Formula & Symmetry & Theory & Result \\
\hline
NaCaCrH$_6$ & F-43m & r²SCAN & average volume per atom 10.5 Å3/atom \\
gadolinium polonide & P-6m2 & r2SCAN+rVV10 & wavelength at the reflectance minimum 390 nm; reflectance R(λ$_{dip}$) 33 % \\
Mn$_4$Ge$_7$ & P-4c2 & r²SCAN & formation energy from the elements 0.05 eV/atom \\
LuAgOTe & P4/nmm & r²SCAN & mean Bader charge on silver atoms 0.17 e; mean Bader charge on lutetium atoms 2.11 e; mean Bader charge on oxygen atoms -1.43 e; mean Bader charge on tellurium atoms -0.85 e \\